Simulation summary

Task: estimate the MACE-MPA-0 (machine-learned potential) result for a 2D sheet of NbSSe in #160 (1-layer-thick film) (remark: doubtful: it includes the strain energy of another functional's geometry).
Answer: E_form -0.94 eV atom⁻¹

Task: estimate the PBE result for a neutral Se vacancy (site 1 of 2) in Cd3S2Se in P3m1 (36-atom cell).
Answer: theoretical maximum gap around the Fermi energy 0.998 eV

Q: What does rSCAN give for TaWS₃Se in #156?
A: The DOS near EF (about ±0.4 eV) is 0.323 states/eV per atom.

Q: What does Stillinger-Weber (force field) give for Cd₆S₃TeSe₂ in #157?
A: The incompressibility is 55 GPa.

Task: estimate the LDA result for a 2D sheet of 4H-SnS₂ (1-layer-thick film).
Answer: electron affinity (EA) 5.75 eV
In experiments on SnS2 (P-3m1), the electron affinity is 4.16 eV (single crystal, 300 K, slight surface contamination, possible band bending, XPS and IPES).

Q: What does PBE give for the (0001) t-Te surface (slab thickness = 10.0 Å) (remark: doubtful: it includes the strain energy of another functional's geometry)?
A: The surface energy σ is 0.41 J/m2.

Task: estimate the HSE06 result for a Si-on-P substitution (next to 1 B) in Al₃B₂P₂As₃ in #160 (substitution level 1/6) (remark: doubtful).
Answer: net spin magnetisation per cell 0.000 μ_B and largest local spin magnetic moment μ_spin 0.000 μ_B

Task: estimate the PBEsol result for the (10-10) BaCa₂F₆ surface in #164 (slab thickness = 10.5 Å).
Answer: electron affinity (EA) 1.19 eV

Q: What does r2SCAN give for MgSe₂ in #194?
A: The unit cell dimension a is 4.167 Å and the c-axis length is 9.858 Å.

Q: What does r2SCAN give for a neutral Te vacancy (site 1 of 4) in WMo3Te8 in P-6m2 (36-atom cell, from the pure elements) (remark: doubtful: it includes the strain energy of another functional's geometry)?
A: The defect formation energy is 1.91 eV.

Task: estimate the PBE result for LiNbO3-type MgSiO₃.
Answer: unit cell dimension a 4.877 Å, c-axis length 12.57 Å, crystallographic density Dx 3.863 g cm⁻³, avg. NN distance rNN 1.820 Å and minimum atomic pair distance r_min 1.771 Å
In experiments on MgSiO3 (enstatite, Pbca), the density is 3.21 g/cm³ (specific gravity).

Task: estimate the PBE+D3(BJ) result for a N-on-O substitution (next to 4 Al) in Al₄SnO₈ in #12 (substitution level 1/24).
Answer: net spin magnetisation per cell 1 μ_B and largest local spin magnetic moment μ_spin 0.426 μ_B